How well do first-principles methods describe YRu4Sn6 (I-42m)?

Lattice constant a
- calculated, r2SCAN: 6.867 Å
- experiment: 6.84 Å

Lattice constant c
- calculated, r2SCAN: 9.801 Å
- experiment: 9.786 Å